Simulation summary

PBEsol on HSE06 geometries run on alpha-alumina (R-3c, #167), Fe interstitial defect, +1 charge state, S = 3/2, near-Ci symmetry finished: total spin population on the Al atoms = -0.02 electrons, total spin population on the Fe atoms = 2.68 electrons, total spin population on the O atoms = 0.34 electrons
HSE06 hybrid DFT run on AlN (aluminum nitride), substitutional Cl impurity at the N site, charge state +1, total spin 1/2, point group approx. Cs finished: total spin population on the Al atoms = 0.64 electrons, total spin population on the Cl atoms = 0.00 electrons, total spin population on the N atoms = 0.35 electrons